Compound & Space group & Case & Method & Remark & Result \\
\hline
amorphous InGaZnO4 with a low mass density of 4.75 g cm⁻³ & - & Ga atom (bonded to 4 O; 3.62 Å from the defect) at an O vacancy (charge +2; the missing O was bonded to 2 In and 2 Zn; nearest metals Zn at 1.9 Å, Zn at 2.3 Å, In at 2.3 Å, In at 3.0 Å and Zn at 3.3 Å) & HSE06 on r2SCAN geometries & such values missed their lab check; a learned potential made the glass; the structure isn't a minimum in HSE06; includes a lasting rearrangement of the glass & ⁷¹Ga quadrupolar coupling constant C_Q 28.0 MHz \\
elementary step *SiClN(C(CH3)(NCH(CH3)2))(CH(CH3)2) → *iPr-amd + *SiCl on δ-Ni2Si(100) (Ni-terminated, axes b < a < c) & - & iPr-amd: N,N'-diisopropylacetamidinate & rev-vdW-DF2 & - & TS N···Si distance (bond cleavage) 2.37 angstrom; TS imaginary mode frequency with a frozen slab (absolute value) 85 cm-1; net atomic Bader charges summed over the adsorbate in the transition state 0.02 e; ZPE correction to Ea,fwd -0.03 eV \\
pristine Rh(111) & - & surface Rh atom (bonded to 9 Rh, and to N of the adsorbate; 0.3 Å above the adsorbate-free surface's top heavy atom; one of 4 alike) beside reacted Ta(NMe2)5 (split into C8H24N4Ta (on Rh) and C2H6N (on Rh)), coverage 1.01 per nm² & PBEsol ΔSCF on r2SCAN+rVV10 geometries & its lab check passed, but had no case like this; other products may be lower & binding energy of the Rh 3d5/2 photoemission line (zero at the Fermi level, calibrated using one measured line) 307.07 eV; ΔEB(Rh 3d5/2) relative to the substrate line -0.15 eV \\
Si0.5Ge0.5(100)-(2×1), with one H on each dimer atom & - & C atom (in C5H3F6O2; bonded to 3 F and C; one of 2 alike) of reacted hexafluoroacetylacetone (enol) (turned into C5H3F6O2 (with H from the slab, on Si)), coverage 0.82 per nm² & r2SCAN ΔSCF on r2SCAN+rVV10 geometries & its lab check passed, but had no case like this; one random arrangement of the alloy; other products may be lower & C 1s XPS binding energy referred to the vacuum level of the surface before adsorption and calibrated to a single measured peak 297.02 eV \\
Si adatom on the Pd/Si-terminated (0001) surface of Fe2P-type Pd2Si & - & ideal cut, lowest-energy termination & r2SCAN & not checked against measurements; the vibrations may not be converged with the k-points; the crystal distorts easily, so it may depend on the cell; may be far off, as the crystal is nearly unstable & Vineyard pre-exponential factor 70 THz \\
gas-phase reaction Rh(Me-amd)(CO)2 → Rh(Me-amd)(CO) + CO & - & Me-amd: N,N'-dimethylacetamidinato & r2SCAN-D4//PBE0-D3(BJ) & not checked against measurements & BDE_298 243.0 kJ/mol \\
tungsten carbide & P-6m2 & free-standing (0001) nanofilm (thickness 4.97 nm), 35 atomic layers, both faces W-terminated, 300 K, current along [1-100] & RPBE on rescaled r2SCAN geometries & not checked against measurements; its bands differ slightly from the self-consistent ones & width-normalised Sharvin conductance GSh/W 19.4 G₀/nm; ballistic conductance per unit cross-sectional area 0.300 ×10¹⁵ S/m²; Sharvin conductance per unit area relative to the bulk value 1.09; σ/σ_bulk (same constant τ) 1.08 \\
[Pt(CH3N5)(OH)(H2O)2]+ (solvent: water) & - & square planar, singlet, ligand bound by 1 ring N, protonated at ring N; ligand, in any protonation state: 5-aminotetrazolate & B3LYP-D4/C-PCM with no outer waters & - & largest harmonic vibrational wave number ν̃ 3761 cm-1 \\
bare Ru(0001) & - & reaction Ru(dmbd)(CO)3 → C9H9O3Ru* + H* (by C-H scission; Ru(dmbd)(CO)3 = tricarbonyl(2,3-dimethylbutadiene)ruthenium) at a full inhibitor layer of bis(dimethylamino)dimethylsilane (bound by SiMe2(NMe2)2 → SiC6H17N2* + ½ H2; 1.9 per nm²), 1.57 nm² cell, gas at 10 Pa & transition-state theory on r2SCAN+rVV10 & not checked against measurements; an unconfirmed saddle; assumes that the H is carried off; the inhibitors move aside, over an unknown barrier; with estimated vibrations & log₁₀ of the net reaction rate per surface site (s⁻¹) at 150 °C, side reactions ignored -11.5; log₁₀ of the net reaction rate per surface site (s⁻¹) at 250 °C, side reactions ignored -9.9; log₁₀ of the net reaction rate per surface site (s⁻¹) at 350 °C, side reactions ignored -8.7 \\
free pair of neutral vanadium and nickel atoms & - & lowest electronic state found, relative to the separate atoms & scalar-relativistic Hartree-Fock & not checked against measurements & interaction energy ΔE_int at 1.8 Å 4.909 eV; interaction energy ΔE_int at 2 Å 2.747 eV \\
NH2-covered Co/Si-terminated CoSi(100) & - & 1.17 nm² cell & rev-vdW-DF2 & not checked against measurements; the surface itself rearranges; at best metastable in rev-vdW-DF2; a forced packing, past saturation & integral formation energy per adsorbate at 16.2 nm⁻², NH3(g)/H2(g) references 0.39 eV \\
H2PO4⁻-promoted hydrolytic scission of the Si–N bond of the Si3N4 model cluster Si(NHSiH3)2F-NHSiH3 in water & - & 3 further explicit waters, etchant at 1 mol/L, associative path & ωB97M-V/C-PCM//B3LYP-D4 & this method missed its lab check & Gibbs energy ΔG at 25 °C of the third intermediate (an adduct) referenced to infinitely separated reactants 12.1 kJ/mol; ΔG(separated reactants → adduct Int4) at 25 °C 14.9 kJ/mol; ΔG_TS4 relative to the sum of the isolated reactants (Si-N scission, T = 25 °C) 17.4 kJ/mol; product-complex free energy at 25 °C, referenced to the free reactants 13.5 kJ/mol \\
[VO(C2HO4)(OH)(H2O)2]+ (solvent: water) & - & distorted octahedral, singlet, ligand bound by 2 carboxyl O, protonated at carboxyl O; ligand, in any protonation state: oxalate & B3LYP-D4/C-PCM with no outer waters & - & shortest V–ligand bond distance among the carboxyl O donors 1.924 angstrom; maximum V–O(carboxyl) bond distance 2.126 angstrom; V–O_oxo distance 1.561 angstrom; V–OH distance 1.749 angstrom; shortest V–OH2 bond length 2.012 angstrom; largest V–Ow bond distance 2.284 angstrom \\
beta-silicon nitride & - & Se(N) center, 2c (on the threefold axis) N site, charge +1, no free-carrier scattering, 1e20 defects/cm³, averaged over directions & PBEsol (partly with r2SCAN force constants) + T-matrix and Boltzmann transport & the same calculation in r2SCAN missed its lab check on dopants that give free carriers; the defect's scattering is probably a little low; this method makes the pure crystal's conductivity far too high & defect-induced thermal resistivity at 300 K 7.8 m K/kW \\
the gas-phase dissociative electron attachment e⁻ + TiCl(NH2)2 → Ti(NH2)2⁻ + Cl & - & - & ωB97M-V//ωB97X-D3(BJ) & not checked against measurements & reaction threshold energy from thermochemistry at 0 K 4.61 eV \\
(OH + H)/Si(100)-(2×1) (1 OH and 1 H per dimer, all OH on the same side of the row) & - & (dimethylamino)trimethylsilane adsorbed, 1.18 nm² cell & rev-vdW-DF2//r2SCAN+rVV10 & not checked against measurements & molecular adsorption energy (negative if bound) -0.81 eV \\
SiH3(NEt2) adsorbed on α-quartz SiO2(0001) with 9.7 geminal silanols per nm² & - & coverage 0.70 per nm², intact & r2SCAN+rVV10 & - & surface distortion energy 0.37 eV; adsorbate strain energy (distortion/interaction analysis) 0.09 eV; interaction term of the adsorption energy, with adsorbate and surface in their deformed geometries -1.16 eV; Ec^nl contribution to E_ads -0.34 eV \\
antiperovskite Sc3SnC & - & r2SCAN structure & HSE06 & - & ballistic-limit conductance per cross-sectional area, current crossing the (001) plane 0.411 ×10¹⁵ S/m²; ballistic-limit conductance per cross-sectional area, current crossing the (110) plane 0.360 ×10¹⁵ S/m²; ballistic-limit conductance per cross-sectional area, current crossing the (111) plane 0.364 ×10¹⁵ S/m² \\
antipolar orthorhombic (Pbca) Hf0.5Zr0.5O2 with La on 3.12% of the cation sites, Y on 3.12% of the cation sites and compensating vacancies on 1.56% of the O sites & - & stress-free, one quasi-random Hf15Zr15LaYO63 cell & r2SCAN & not checked against measurements & computed VBM–CBM gap (counting any defect levels) 4.26 eV \\
Si2H6 adsorbed on Si-terminated tetragonal MoSi2(112) precovered with 4.0 N(CH3)2 per nm² & - & 1.24 nm² cell & r2SCAN+rVV10//rev-vdW-DF2 & the same calculation in rev-vdW-DF2 missed its lab check on clean surfaces & E_ads (negative if bound) -0.35 eV; change in adsorbate binding energy from the clean surface (positive = weakened, negative = strengthened) 0.02 eV \\
gas-phase dissociative electron attachment e⁻ + TaCl3(OtBu) → TaCl2(OtBu) + Cl⁻ & - & - & r2SCAN-D4//ωB97X-D3(BJ) & not checked against measurements & reaction threshold energy from thermochemistry at 0 K 0.86 eV \\
gaseous Ga(NEtMe)3⁻ & - & doublet, anion of: tris(ethylmethylamido)gallium & ωB97X-D3(BJ) & - & net Hirshfeld charge on the Ga atom 0.23 e; least positive Hirshfeld charge on one ethylmethylamido ligand -0.43 e; most positive Hirshfeld charge on one ethylmethylamido ligand -0.40 e; net Hirshfeld spin population at the Ga site 0.63; Hirshfeld spin population on each ethylmethylamido ligand 0.12 \\
unsupported 6-cation-layer HfO2 (100) slab cleaved from the centrosymmetric orthorhombic Pbcn phase & - & indexed on a 4.9 × 5.7 × 5.2 Å cell, at +1.5% biaxial strain, bare & r2SCAN+rVV10 & not checked against measurements & in-plane stress along the 5.28 Å cell edge in the bulk crystal at the same strain (tensile positive) 3.22 GPa; σyy of the identically strained bulk (in-plane y ⊥ 5.28 Å lattice vector, tensile > 0) 2.31 GPa; σ12 magnitude for bulk material strained to match the film (axis 1 along the 5.28 Å cell edge, axis 2 in-plane) 0.00 GPa; surface stress along the 5.28 Å cell edge (tensile positive) -4.41 N/m; in-plane surface stress normal to the 5.28 Å lattice vector (positive = tensile) -1.37 N/m; shear surface stress abs(f12) (axis 1 along the 5.28 Å lattice vector) 0.00 N/m \\
loss of Cl⁻ from CF2ClBr on gas-phase electron attachment to leave neutral CF2Br & - & - & CCSD(T)//ωB97X-D3(BJ) & not checked against measurements & reaction threshold energy from thermochemistry at 0 K -0.11 eV \\
CHCHCH* → C2H2* + CH* on Si-terminated RhSi(011) (MnP-type, b < a < c) & - & - & rev-vdW-DF2 & not checked against measurements & energy of reaction with all species adsorbed separately 1.20 eV \\
bixbyite indium oxide & Ia-3 & O(i)-Si(In), charge 0, spin 1/2, on the In site with 6 O at a mean 2.19 Å, about C1 symmetry, nucleus: O with 3 In at 2.07 to 2.25 Å and 1 O at 2.09 Å, part of the defect and with the most spin & HSE06 & this charge is never the stable one & net p-electron spin within the atom's projector augmented-wave sphere 0.587 electrons \\
wurtzite GaN alloyed with Zn and Ta at 4.17% and 2.08% of the cation sites, respectively & - & stress-free, one quasi-random Ga45Zn2TaN48 cell & r2SCAN+rVV10 & - & ECN(Ga) 4.0; mean interatomic distance from Ga to its bonded neighbors 1.944 angstrom; ECN(Zn) 4.0; mean interatomic distance from Zn to its bonded neighbors 2.019 angstrom; ECN(Ta) 4.0; mean interatomic distance from Ta to its bonded neighbors 1.946 angstrom \\
H interstitial in an amorphous Ga-Zn mixed oxide (Ga:Zn = 2:1 by moles of metal) & - & charge +1, as a hydroxyl whose O is bonded to Ga at 1.88 Å, Ga at 1.88 Å, with the next O 1.61 Å from H & r2SCAN & a learned potential made the glass; this method's wavenumbers just missed their lab check & harmonic wavenumber of the O–H stretching mode 2759 cm-1; O–H bond distance 1.015 angstrom; q_Bader(H) 0.65 e \\
gas-phase reaction MnCp2 + H2O → MnCp(OH) + CpH & - & - & transition-state theory on CCSD(T)//PBE0-D3(BJ) & not checked against measurements; the saddle lies below the separated products; a ground state's spin is unsure; the barrier from the reactants' complex may be much higher & common logarithm of the pseudo-unimolecular rate constant in s⁻¹ at 200 °C with the co-reactant at 100 Pa -2.4; common logarithm of the pseudo-unimolecular rate constant in s⁻¹ at 300 °C with the co-reactant at 100 Pa -1.5; common logarithm of the pseudo-unimolecular rate constant in s⁻¹ at 400 °C with the co-reactant at 100 Pa -1.0 \\
wurtzite gallium nitride & - & Ti(Ga) center, charge 0, spin 1/2, about Cs symmetry, nucleus: Ga with 4 N at 1.94 to 1.96 Å, 3.16 Å from the atom with the most spin, mean of 2 alike & PBEsol on HSE06 geometries & - & ⁶⁹Ga quadrupole coupling constant -4.17 MHz; Voronoi spin population of the atom 0.006 electrons \\
gas-phase dissociative electron attachment e⁻ + AlH(iPr) → AlH⁻ + iPr & - & - & PBE0-D3(BJ)//ωB97X-D3(BJ) & not checked against measurements & reaction threshold energy from thermochemistry at 0 K 1.25 eV \\
the aqueous cleavage of the Ti-N bond of Ti(NH2)3-NHTi(NH2)3 (a cluster model of a nitrogen-rich nitride of Ti) by F⁻ & - & 3 further explicit waters, etchant at 1 mol/L, a path on which the metal first binds the new group & LC-ωPBE-D3(BJ)/SMD//B3LYP-D4 & this method missed its lab check; no saddle was found, so a constrained structure stands in for it; includes the metal's uptake of water; the metal may hold too few waters; forms with a further bridge, which can be much lower, were left out & free energy of the second transition state (Ti–N bond breaking) relative to the isolated reactants at 25 °C -282.6 kJ/mol \\